Computed values

According to N12, a H_i^{0} center in Pb2Sn2SeTe3 (#166) (32-atom cell, μi = μi(pure element)) (remark: doubtful: it includes the strain energy of another functional's geometry) has a formation enthalpy of 1.32 eV.
According to PBEsol, a neutral Sc vacancy (14-fold site) in Sc4Cu2GaAl (R-3m) (32-atom cell) has a density of electronic states g(E) within roughly 0.4 eV on either side of the Fermi level of 0.771 states/eV per atom.